According to r²SCAN, β-MoO3 (P21/c) has an elastic constant (C44) of 46.6 GPa, an elastic constant (C55) of 48.3 GPa, an elastic constant (C66) of 25.7 GPa, an elastic constant (C15) of -22.4 GPa, an elastic constant (C25) of -21.1 GPa and an elastic constant (C35) of -17.1 GPa.
At the r2SCAN+rVV10 level, thorium triselenide (No. 11) shows an elastic constant (C44) of 16.1 GPa, an elastic constant (C55) of 8.9 GPa, an elastic constant (C66) of 18.6 GPa, an elastic constant (C15) of 0.7 GPa, an elastic constant (C25) of 1.4 GPa and an elastic constant (C35) of 2.4 GPa.
At the r2SCAN+rVV10 level, CsTeSe3 (No. 14) shows an elastic constant (C46) of -2.0 GPa.
At the r2SCAN+rVV10 level, arsenic mononitride (No. 8) shows an elastic constant (C11) of 75.3 GPa, an elastic constant (C12) of 15.0 GPa, an elastic constant (C13) of 3.2 GPa, an elastic constant (C22) of 74.3 GPa, an elastic constant (C23) of 3.2 GPa and an elastic constant (C33) of 9.6 GPa.
According to r²SCAN, ZrIrPt2 (P4/mmm) has an elastic constant (C11) of 390 GPa, an elastic constant (C12) of 187 GPa, an elastic constant (C13) of 195 GPa, an elastic constant (C33) of 386 GPa, an elastic constant (C44) of 155 GPa and an elastic constant (C66) of 142 GPa.
At the r²SCAN level, Gd4Ga2O9 (P21/c) shows an elastic constant (C11) of 200 GPa, an elastic constant (C12) of 68.1 GPa, an elastic constant (C13) of 78.4 GPa, an elastic constant (C22) of 199 GPa, an elastic constant (C23) of 85.8 GPa and an elastic constant (C33) of 194 GPa.
According to r²SCAN, Nb2Co (No. 140) has an elastic constant (C11) of 321 GPa, an elastic constant (C12) of 164 GPa, an elastic constant (C13) of 144 GPa, an elastic constant (C33) of 341 GPa, an elastic constant (C44) of 70.0 GPa and an elastic constant (C66) of 36.1 GPa.
According to r²SCAN, TiCuAl (No. 63) has an elastic constant (C44) of 82.0 GPa, an elastic constant (C55) of 74.6 GPa and an elastic constant (C66) of 117 GPa.
At the r²SCAN level, La3Pd3Pt (No. 44) shows an elastic constant (C11) of 110 GPa, an elastic constant (C12) of 65.9 GPa, an elastic constant (C13) of 59.6 GPa, an elastic constant (C22) of 111 GPa, an elastic constant (C23) of 73.5 GPa and an elastic constant (C33) of 102 GPa.
At the r²SCAN level, CaCu3O4 (No. 65) shows an elastic constant (C11) of 392 GPa, an elastic constant (C12) of 151 GPa, an elastic constant (C13) of 22.5 GPa, an elastic constant (C22) of 389 GPa, an elastic constant (C23) of 22.5 GPa and an elastic constant (C33) of 99.5 GPa.
At the r²SCAN level, scheelite-type yttrium vanadate shows an elastic constant (C11) of 257 GPa, an elastic constant (C12) of 128 GPa, an elastic constant (C13) of 103 GPa, an elastic constant (C33) of 223 GPa, an elastic constant (C44) of 61.1 GPa and an elastic constant (C66) of 76.7 GPa.
According to r2SCAN+rVV10, C18H24O2 (No. 2) has an elastic constant (C11) of 38.1 GPa, an elastic constant (C12) of 12.0 GPa, an elastic constant (C13) of 14.6 GPa, an elastic constant (C22) of 17.9 GPa, an elastic constant (C23) of 6.9 GPa and an elastic constant (C33) of 17.7 GPa.
According to r²SCAN, Ti8Zn2C3N3 (No. 164) has an elastic constant (C11) of 402 GPa, an elastic constant (C12) of 100 GPa, an elastic constant (C13) of 91.2 GPa, an elastic constant (C33) of 311 GPa, an elastic constant (C44) of 105 GPa and an elastic constant (C14) of -0.2 GPa.
At the r2SCAN+rVV10 level, yttrium hypocarbide (No. 164) shows an elastic constant (C11) of 140 GPa, an elastic constant (C12) of 48.3 GPa, an elastic constant (C13) of 18.7 GPa, an elastic constant (C33) of 120 GPa, an elastic constant (C44) of 9.0 GPa and an elastic constant (C14) of -3.9 GPa.
According to r²SCAN, Fe2Si3 (No. 164) has an elastic constant (C11) of 392 GPa, an elastic constant (C12) of 151 GPa, an elastic constant (C13) of 123 GPa, an elastic constant (C33) of 459 GPa, an elastic constant (C44) of 102 GPa and an elastic constant (C14) of -18.2 GPa.
According to r²SCAN, NbAu4Zn (No. 123) has an elastic constant (C11) of 187 GPa, an elastic constant (C12) of 133 GPa, an elastic constant (C13) of 146 GPa, an elastic constant (C33) of 178 GPa, an elastic constant (C44) of 54.8 GPa and an elastic constant (C66) of 40.0 GPa.
At the r2SCAN+U level, BaSr3Co4O12 (P1) shows an elastic constant (C44) of 43.7 GPa, an elastic constant (C55) of 33.1 GPa, an elastic constant (C66) of 20.1 GPa, an elastic constant (C14) of -1.2 GPa, an elastic constant (C15) of -11.6 GPa and an elastic constant (C16) of 1.2 GPa.
At the r²SCAN level, Pd3AuSb6Te2 (No. 148) shows an elastic constant (C15) of 0.6 GPa.
According to r²SCAN, SrCuAl (P4/nmm) has an elastic constant (C11) of 86.1 GPa, an elastic constant (C12) of 5.6 GPa, an elastic constant (C13) of 17.9 GPa, an elastic constant (C33) of 11.7 GPa, an elastic constant (C44) of 22.7 GPa and an elastic constant (C66) of 18.5 GPa.
According to r²SCAN, Ni2PtSe4 (No. 2) has an elastic constant (C45) of 2.1 GPa, an elastic constant (C46) of 2.1 GPa and an elastic constant (C56) of -3.7 GPa.
At the r²SCAN level, Mn8Ga4CN3 (No. 164) shows an elastic constant (C11) of 171 GPa, an elastic constant (C12) of 57.8 GPa, an elastic constant (C13) of 43.0 GPa, an elastic constant (C33) of 211 GPa, an elastic constant (C44) of 82.6 GPa and an elastic constant (C14) of 0.1 GPa.
According to r²SCAN, Ca2Rh4Ge3Sb (No. 115) has an elastic constant (C11) of 166 GPa, an elastic constant (C12) of 91.8 GPa, an elastic constant (C13) of 105 GPa, an elastic constant (C33) of 169 GPa, an elastic constant (C44) of 37.3 GPa and an elastic constant (C66) of 49.3 GPa.
At the r2SCAN+rVV10 level, C32H20Cl4Cu2N2O8 (No. 12) shows an elastic constant (C46) of 0.7 GPa.
At the r²SCAN level, Pd5AuBi4 (I4) (remark: elastically unstable) shows an elastic constant (C11) of 140 GPa, an elastic constant (C12) of 93.9 GPa, an elastic constant (C13) of 85.5 GPa, an elastic constant (C33) of 137 GPa, an elastic constant (C44) of -8.4 GPa and an elastic constant (C66) of 19.0 GPa.